Calculated properties

r2SCAN with HSE06 band edges predicts that a zinc antisite on the magnesium site (Zn_Mg) in ZnCdMg6O8 in No. 123 (Wyckoff site 1b, x = 0, y = 0, z = 0.5, growth conditions minimizing the defect formation energy) has a formation energy with Fermi level in mid gap of 0.21 eV.
r2SCAN predicts that a (001)-oriented tetragonal double perovskite GaSr2SbO6 surface (GaSbO4-terminated, with Sr2O2 beneath and, on the other side, Sr2O2-terminated, with GaSbO4 beneath) has a mean surface energy of 1.32 J/m², a filled surface states above valence top of 0.33 eV, an empty surface states below conduction bottom of 0.83 eV and a mean tensile surface stress averaged over directions of 2.1 N/m.
r2SCAN gives a (110)-oriented WNa5O4N surface in No. 36 (NaO-terminated, with NaO and NaWO beneath, from the bulk band edges) an ionization potential of 4.66 eV.
r2SCAN with HSE06 band edges gives a neodymium vacancy (V_Nd) in Nd4Na5Si4O16F in No. 82 (remark: further charges may be stable; 4f levels left out) a transition level above valence band (0/-1) of 1.15 eV, a transition level below conduction band (0/-1) of 5.18 eV, a transition level above valence band (-2/-3) of 2.61 eV and a transition level below conduction band (-2/-3) of 3.71 eV.
r2SCAN gives a (110)-oriented Rh4LaBa surface in No. 216 (terminated by 2 Rh, with BaLaRh2 beneath and, on the other side, BaLaRh2-terminated, with 2 Rh beneath) a mean surface energy of 1.36 J/m² and a mean tensile surface stress averaged over directions of 1.6 N/m.
r2SCAN+rVV10 gives ordered Hf0.5Ti0.5S3 in No. 6 a layer spacing in the crystal of 8.83 Å and a shortest contact between layers of 3.62 Å.
r2SCAN gives the (100) surface of Sr3Sn2O7 in Cmcm (ending in O over Sr) a filled surface states above valence top of 0.16 eV and a tensile surface stress averaged over directions of 1.1 N/m.
r2SCAN with HSE06 band edges gives interstitial Sc in calcite-type ScBO3 in R-3c a unpaired electrons (charge +3) of 0.00, a unpaired electrons (charge +2) of 1, a unpaired electrons (charge +1) of 0.00, a unpaired electrons (charge 0) of 1 and a unpaired electrons (charge -1) of 2.
r2SCAN with HSE06 band edges predicts that an aluminum vacancy (V_Al) in AlZnPSe in No. 160 (remark: further charges may be stable) has a transition level above valence band (+3/+2) of 0.48 eV, a transition level below conduction band (+3/+2) of 2.43 eV, a transition level above valence band (+2/-1) of 0.94 eV, a transition level below conduction band (+2/-1) of 1.97 eV, a transition level above valence band (-2/-3) of 2.00 eV and a transition level below conduction band (-2/-3) of 0.91 eV.
r2SCAN gives a (20-1)-oriented AuNd2P2O surface in No. 12 (O-terminated, with Nd beneath) a work function of 2.88 eV.
r2SCAN gives a vacancy of Si next to interstitial Li in α-quartz SiO2 in P3221 (remark: the host may rearrange around v_Si–Li_i(-1); the host may rearrange around v_Si(-2)) a binding energy (positive if they attract) (v_Si(-2) + Li_i(+1) → v_Si–Li_i(-1)) of 3.94 eV.
r2SCAN predicts that a (010) slab of Tb2Si2O7 (terbium pyrosilicate) in No. 2 (terminated by O (out of 3 O), with O, 2 O (out of 3 O) and Si beneath, from the bulk band edges) (remark: 4f levels left out) has an electron affinity of 2.20 eV.
PBE0 predicts that a defect pair of a lanthanum atom occupying a hafnium lattice site and a sulfur atom occupying an oxygen lattice site (La_Hf–S_O) in monoclinic hafnium(IV) oxide (remark: the host may rearrange around La_Hf–S_O(+7); La_Hf–S_O(+7) may not be converged; the host may rearrange around La_Hf(+1); the host may rearrange around S_O(+6); S_O(+6) may not be converged; a level of La_Hf–S_O may be missing) has a binding energy (positive if they attract) (La_Hf(+1) + S_O(+6) → La_Hf–S_O(+7)) of 1.10 eV.
r2SCAN predicts that a (110) slab of CuFeSe2 (copper iron diselenide) in No. 111 (terminated by a half layer of FeSe, with CuSe beneath, from the bulk band edges) has an electron affinity of 5.02 eV.
r2SCAN with HSE06 band edges gives an aluminum vacancy (V_Al) in AlPd2Hf2Sb in No. 122 (under the most favorable growth conditions for the defect) a formation energy with Fermi level at valence band top (charge -3) of 5.74 eV.
r2SCAN predicts that a (0001)-oriented Ti4InN3 surface in No. 194 (terminated by a half layer of In, with Ti beneath) has a surface energy of 1.78 J/m².
r2SCAN+rVV10 predicts that the (131) surface of CaLa5Te6 in C2/m (ending in CaLa5Te6 over CaLa5Te6) has a surface energy of 0.57 J/m².
r2SCAN with HSE06 band edges predicts that the germanium self-interstitial (Ge_i) in orthorhombic magnesium germanium nitride has a unpaired electrons (charge +4) of 0.00, a unpaired electrons (charge +3) of 1, a unpaired electrons (charge +2) of 0.00, a unpaired electrons (charge 0) of 0.00 and a unpaired electrons (charge -1) of 1.
r2SCAN gives a disordered solid solution of ScGe0.5Si0.5 in No. 63 a formation energy of -0.88 eV per atom.
r2SCAN predicts that a defect pair of a nitrogen atom occupying a tellurium lattice site and a tellurium vacancy (N_Te–V_Te) in cubic zinc telluride (remark: the host may rearrange around N_Te–v_Te(-1); N_Te–v_Te can rearrange into a lower defect; v_Te can rearrange into a lower defect) has a binding energy (positive if they attract) (N_Te(-1) + v_Te(0) → N_Te–v_Te(-1)) of 0.34 eV.
r2SCAN gives a (001) slab of La2O2Te (lanthanum oxytelluride) in No. 139 (terminated by a half layer of Te, with La beneath, from the bulk band edges) an electron affinity of 3.67 eV.
r2SCAN+rVV10 with HSE06 band edges predicts that a fluorine atom occupying a sulfur lattice site (F_S) in AsS (arsenic(II) sulfide) in No. 60 (Wyckoff 8d, x = 0.13, y = 0.12, z = 0.45, optimal growth conditions for forming this defect) has a formation energy with Fermi level in mid gap of 0.90 eV.
r2SCAN+rVV10 gives a (001)-oriented InMg2AgSe4 surface in No. 8 (Se-terminated, with In beneath, from the bulk band edges) an ionization potential of 4.84 eV.
r2SCAN gives a (011)-oriented CoFe7 surface in No. 71 (Fe-terminated, with Fe, Fe, Fe, Fe, Fe and Co beneath) a work function of 4.36 eV.